Q: What does TASK give for interstitial O near the interface of monoclinic HfO2(001) on amorphous SiO2 (0.3 Å into the monoclinic HfO2 from interface 2, bonded to 2 Si at charge +2, bonded to 2 Si at charge -2) (remark: one site in one model; the defect moves or rebonds away from this site; its depth differs with its charge; the same calculation in HSE06 missed its lab check)?
A: The CTL (+2/+1) relative to the m-HfO₂ VBM is 0.25 eV and the CTL (+1/0) relative to the m-HfO₂ VBM is 0.85 eV.